Computed values

| compound | case | method | remark | ¹¹⁵In quadrupole coupling C_Q (eQV_zz/h) [MHz] | η (EFG) |
|---|---|---|---|---|---|
| amorphous InGaZnO4 (cooled at 270 K/ps) | In atom (bonded to 6 O; to 5 O without the defect; 3.00 Å from the defect) at interstitial H (charge -1; as a hydroxyl; nearest metals In at 2.5 Å, In at 2.5 Å, In at 2.8 Å, Zn at 2.8 Å and In at 3.0 Å) | r²SCAN | such values missed their lab check, which had only other elements; a learned potential made the glass; metals trap two of the electrons, and in HSE06 such forms are almost never as stable as charge +1 | 183 | 0.50 |